| formula | symmetry | theory | remark | magnetization M [μB per atom] |
|---|---|---|---|---|
| Cr1 O3 V1 | R3c, no. 161 | r2SCAN+U | the magnetic order is undecided | 0.00 |
| Al3 Au1 Li2 Pt2 Ti3 | Imm2, no. 44 | B3LYP | - | 0.00 |
| Bi8 Mo2 O24 Te1 W1 | P21, no. 4 | r2SCAN meta-GGA | - | 0.00 |
| Au1 O1 Pt2 Ti3 | Fd-3m, no. 227 | GGA-PBEsol | - | 0.00 |
| InAl4BiSb4 | R3m | HSE06+D3 | - | 0.00 |
| Be6 C1 O12 Si4 | I-43m, no. 217 | r2SCAN meta-GGA | - | 0.00 |
| Sb2 Sr1 Zn2 | C2/m, no. 12 | r2SCAN+rVV10 | - | 0.00 |
| CdI2-type MgI2 | - | r2SCAN+rVV10 | - | 0.00 |
| Bi2 Ge1 Se4 | R-3m, no. 166 | r2SCAN+D4 | - | 0.00 |
| LuNbO4 | I41/amd | HSE06 hybrid DFT | - | 0.00 |
| Se5 Ta1 | Cmcm, no. 63 | r2SCAN+rVV10 | - | 0.00 |
| Ge3 N5 Nb1 | P-3m1, no. 164 | r2SCAN meta-GGA | the magnetic order is undecided | 0.10 |
| zinc-blende AlP | F-43m | r2SCAN+rVV10 | - | 0.00 |
| TiMo7 | P4/mmm | r2SCAN meta-GGA | - | 0.00 |
| Li5Cu2Si2 | P-3m1 | r2SCAN meta-GGA | - | 0.00 |
| C4 Nb1 Ti2 W1 | P2/m, no. 10 | r2SCAN meta-GGA | - | 0.00 |
| Zn4Si8O17(BO3)2 | P1 | r2SCAN meta-GGA | - | 0.00 |
| Bi1 Fe2 O1 | I41/amd, no. 141 | r2SCAN meta-GGA | - | 0.00 |
| LiSiC2 | I41/amd | r2SCAN meta-GGA | - | 0.00 |
| C3 Ta5 V1 | P31m, no. 157 | r2SCAN meta-GGA | - | 0.00 |
| B2 Cu5 Pd5 | F-43m, no. 216 | r2SCAN meta-GGA | - | 0.00 |
| B1 Fe1 Ga1 O12 P3 | P63, no. 173 | r2SCAN+U | - | 0.00 |
| B2 Ca1 Ge2 O12 Zr2 | R-3, no. 148 | r2SCAN meta-GGA | - | 0.00 |
| Ti3Ru3AsP2 | Pnma | r2SCAN+rVV10 | - | 0.00 |